Simulation summary

- O/Pt(111) with 30.0 O atoms nm⁻² adsorbed on the originally clean surface, 0.80 nm² cell: r2SCAN+rVV10 (remark: a rebuilt layer, which a real surface needn't reach; from a provisional projection; r2SCAN+rVV10's magnetism here may be an artefact) average ICOHP of the O-Pt bonds for added O coordinated to 3 Pt -3.21 eV, mean ICOBI per O–Pt bond, added O with 3 Pt neighbors 0.46